Calculated properties

According to r2SCAN, the Cu-N pair (Cu on Mo's site and interstitial N) in Mo (space group Im-3m) (108-site supercell) (remark: not checked against measurements; the interaction reaches far, so further shells and periodic images may matter) has a binding energy (of the most stable configuration found, positive if they attract) of 0.806 eV.
According to PBEsol on rescaled r²SCAN geometries, the Mn-Mn pair (Mn on Ru's site) in Ru (space group P63/mmc) (96-site supercell, 2.67 Å apart, on lattice sites 2.65 Å apart, sharing 4 host neighbours, antiparallel moments) (remark: the same calculation in r2SCAN missed its lab check on indium's pairs in Cu and Ag; the functionals find different magnetic states) has a binding energy (positive if they attract) of -0.028 eV.
According to r2SCAN, the Mn-B pair (Mn on Cu's site and interstitial B) in Cu (space group Fm-3m) (108-site supercell, 2.06 Å apart, sharing 4 host neighbours, B beside 5 Cu) (remark: not checked against measurements; the lone B has another site of nearly the same energy) has a binding energy (positive if they attract) of -0.009 eV.